First-principles data

With PET-OMat-S (machine-learned potential), we obtain for SrNiCu2 [R3m] a C44 of 12.99 GPa, a Poisson's ratio (Hill) of 0.308, a polycrystalline longitudinal sound velocity of 4.032 km/s, a polycrystalline transverse sound velocity of 2.125 km/s and a Debye characteristic temperature from elastic data of 263.1 K.
With r²SCAN, we obtain for InBiSe2 [R-3m] a C44 of 32.41 GPa, a Poisson's ratio (Hill) of 0.253, a polycrystalline longitudinal sound velocity of 3.124 km/s, a polycrystalline transverse sound velocity of 1.797 km/s and a Debye characteristic temperature from elastic data of 194.0 K.